Calculated properties

Formula & Symmetry & System & Functional & Remark & net magnetization [Bohr magnetons per atom] & observed \\
\hline
MnPtNi2 & C2/m & - & HSE06 hybrid DFT & - & 1.55 & - \\
NbCoNiSi2 & I-4m2 & - & r2SCAN+rVV10 & - & 0.22 & - \\
Sc4HfNbCo6 & I4/mmm & - & r2SCAN meta-GGA & - & 0.29 & - \\
K$_{2}$CoF$_{2}$Br$_{2}$ & C2/m & - & GGA-PBEsol & - & 0.43 & - \\
NiC$_{2}$N$_{2}$SeS & Cm & under uniaxial strain of +3% in the [010] direction, other dimensions fixed & r2SCAN+rVV10 & - & 0.29 & - \\
La$_{2}$Cr$_{2}$O$_{3}$S$_{2}$ & I4/mmm & - & GGA-PBEsol & not the ground state & 0.40 & - \\
YFe2Ge2 & I4/mmm & - & DFT-LDA & - & 0.00 & - \\
MnSiO$_{3}$ (manganese metasilicate) & R$\bar{3}$ & - & HSE06 hybrid DFT & - & 0.00 & - \\
Mn$_{2}$RuGa$_{3}$ & P4/mmm & - & GGA-PBEsol & doubtful: it relaxed to a cell whose proportions differ from the given one's by over 8% & 0.69 & - \\
Sr$_{3}$FeCu$_{2}$O$_{6}$ & C2/m & - & HSE06 hybrid DFT & - & 0.33 & - \\
Sc$_{2}$CoPd & P4/mmm & - & HSE06 hybrid DFT & - & 0.19 & - \\
MoGaOI$_{4}$ & C2 & - & r2SCAN+rVV10 & - & 0.14 & - \\
La$_{2}$Co$_{3}$AgSi$_{4}$ & C222 & - & r2SCAN meta-GGA & - & 0.33 & - \\
Cs2MoBr6 & Fm-3m & - & GGA-PBEsol & - & 0.22 & - \\
TaTiCrRu & P4mm & - & AM05+SOC & - & 0.06 & - \\
Pb$_{2}$NiF$_{6}$ & P$\bar{3}$ & lattice fixed to that of Sn$_{2}$NiF$_{6}$ & SCAN0 & - & 0.22 & - \\
HfRePtSe$_{6}$ & P3m1 & - & DFT-LDA & - & 0.08 & - \\
stannite CuMn$_{2}$InSe$_{4}$ & - & ε$_{biax}$ = -2.25% in the (001) plane & HSE06 hybrid DFT & - & 0.00 & - \\
HfVS$_{2}$Te$_{2}$ & P$\bar{6}$m2 & lattice fixed to that of HfMoS$_{2}$Te$_{2}$ & rVV10 & - & 0.15 & - \\
NiSn & P63/mmc & on the lattice of IrSn & optB88-vdW & - & 0.00 & - \\
V$_{2}$CdCl$_{6}$ & C2/m & - & rVV10 & not the ground state & 0.67 & - \\
RhRu & Pm-3m & - & MS-PBEl & - & 0.61 & - \\
CrRu$_{2}$Ga & Fm$\bar{3}$m & - & r2SCAN meta-GGA & - & 0.32 & - \\
MnPt5 & Cmmm & -1% biaxial strain in the (010) plane & GGA-PBEsol & - & 0.75 & - \\
Mn2InC2 & Cmmm & - & BEEF-vdW & not the ground state & 1.29 & - \\
Mn$_{2}$Al$_{3}$In & Fmmm & - & r2SCAN meta-GGA & - & 0.73 & - \\
WCo$_{2}$Ni & P4/mmm & lattice fixed to that of TiCo$_{2}$Ni & GGA-PBEsol & - & 0.00 & - \\
VTe$_{2}$ (vanadium ditelluride) & P$\bar{6}$m2 & - & DFT-LDA & - & 0.30 & - \\
CoPt$_{2}$Ni & P2/m & ε$_{biax}$ = +2.4% in the (001) plane, all other strains zero & GGA-PBEsol & - & 0.81 & - \\
ScCo$_{4}$Au & F$\bar{4}$3m & - & DFT-LDA & - & 0.84 & - \\
Fe2CoSn & F-43m & - & r2SCAN meta-GGA & - & 1.59 & - \\
HfCo3 & Pm-3m & on the lattice of HfIr3 & r2SCAN meta-GGA & - & 0.76 & unstrained HfCo3 (C15, Fd-3m): saturation moment per atom 0.09 μB \\